First-principles data

formula & space group & method & average gadolinium spin moment with its induced spin polarisation included [Bohr magnetons] \\
\hline
RhGdLiSb & F-43m & r²SCAN & 7 \\